Calculated properties

| formula | symmetry | case | functional | result | expt. |
|---|---|---|---|---|---|
| TiNi4Al | F-43m | - | DFT-r2SCAN | lattice parameter a 6.594 Å; density 7.174 g/cm3; average nearest-neighbor distance 2.463 Å; distance from nickel to the closest atom in its first coordination shell 2.328 Å; d_max from Ni to its first coordination shell 2.335 Å | - |
| FeCo7 | Cmm2 | - | DFT-PBE | lattice parameter a 4.988 Å; cell length b 8.130 Å; unit-cell edge length c 4.314 Å; density 8.892 g/cm3; average nearest-neighbor distance 2.470 Å; distance from cobalt to the closest atom in its first coordination shell 2.460 Å | - |
| La3YO6 | P3m1 | -1% uniaxial strain along [1-100] | DFT-PBE | lattice parameter a 3.861 Å; unit-cell edge length c 12.25 Å; density 6.259 g/cm3; average nearest-neighbor distance 2.373 Å; distance from lanthanum to the closest atom in its first coordination shell 2.327 Å; d_max from La to its first coordination shell 2.700 Å | - |
| 2H-SiC | - | - | DFT-PBEsol | lattice parameter a 3.078 Å; unit-cell edge length c 5.051 Å; density 3.214 g/cm3; average nearest-neighbor distance 1.884 Å; distance from carbon to the closest atom in its first coordination shell 1.884 Å; d_max from C to its first coordination shell 1.898 Å | a = 3.08, c = 5.05 Å (2H (wurtzite)), density 3.2 g/cm³ (2H wurtzite, single crystal, X-ray density, X-ray diffraction) |